Crystal; Space group; Case; Functional; Remark; Isotropic ¹⁷⁷Hf hyperfine coupling a [MHz]; Axial ¹⁷⁷Hf hyperfine coupling b (A∥ = a + 2b) [MHz]
monoclinic HfO2; P21/c; silicon atom occupying a hafnium lattice site complexed with a lanthanum atom occupying a hafnium lattice site, charge 0, spin 1/2, about C1 symmetry, nucleus: Hf with 7 O at 2.01 to 2.33 Å, 2.11 Å from the atom with the most spin; HSE06; "a lower, rearranged state exists; the isotropic part lacks core polarization"; -11.6; 0.57